MgZn7Se8 in F-43m, Ba on Mg's site, an ordered alloy; DFT (r2SCAN); nearest-neighbour Ba–Se distance, charge state +1 2.90 Å; Ba off-site displacement, q = +1 0.90 Å; nearest-neighbour Ba–Se distance, charge state 0 2.96 Å; Ba off-site displacement, q = 0 0.86 Å